DFT results

- Al4B6O15 [R3]: DFT (r2SCAN) largest shear thickness coupling k2 0.8 %, largest clamped film e31f 0.20 C/m², largest harvesting figure 0.9 GPa